| Compound | Symmetry | Theory | Formation energy from the elements [eV/atom] |
|---|---|---|---|
| hexagonal Mg3Ir | P63cm | DFT (r2SCAN) | -0.35 |
| orthorhombic Rb2MoI5Br | Fmm2 | r2SCAN+U+rVV10 | -1.00 |
| hexagonal V4FeGaC2 | P-6m2 | DFT (r2SCAN) | -0.43 |
| cubic Cs2PbZnBr6 | Fm-3m | r2SCAN+rVV10 | -1.45 |
| cubic Sr2BiScO6 | Fm-3m | DFT (r2SCAN) | -2.63 |
| triclinic AmVSiO5 | P-1 | r2SCAN+U | -3.06 |
| orthorhombic Zr2CuAl4 | Cmcm | DFT (r2SCAN) | -0.50 |
| triclinic Ti13Co2 | P-1 | DFT (r2SCAN) | -0.01 |
| cubic Dy4FeGa12 | Im-3m | DFT (r2SCAN) | -0.57 |
| Rb2K3InPb8 | R-3m | DFT (r2SCAN) | -0.30 |
| monoclinic AgBiMoO5 | C2/c | DFT (r2SCAN) | -1.41 |
| K3PaO4 | P2/c | DFT (r2SCAN) | -2.69 |
| monoclinic KLiBaBr4 | P21/m | r2SCAN+rVV10 | -2.12 |
| orthorhombic CsDyMgTe3 | Cmcm | r2SCAN+rVV10 | -1.46 |
| monoclinic La8NiGa2 | C2/m | DFT (r2SCAN) | -0.31 |
| tetragonal TiNbNi2 | P4/mmm | DFT (r2SCAN) | -0.24 |